Computed values

CH$_2$OH coadsorbed with EtCp on Ru(10-15) (EtCp preadsorbed at 1.8 nm⁻²), 1.69 nm² cell; r2SCAN+rVV10//rev-vdW-DF2 (remark: the same calculation in rev-vdW-DF2 missed its lab check on clean surfaces; the clean surface's cell may differ in width); ΔΔE_ads vs. clean surface (positive = weaker binding): 0.36 eV